Formula; System; Method; Remark; Formation energy (against CH4(g), H2O(g) and H2(g)) [eV]; Change in adsorption energy from the clean surface (positive if weaker) [eV]
CH2CH2OH on CO-precovered Ir(111) (7.8 CO/nm²); simulation cell of 1.03 nm² in the surface plane; rev-vdW-DF2; "this method missed its lab check on clean surfaces; the layer rearranges into a higher form than its reference, and a lower one may exist"; 1.87; 0.72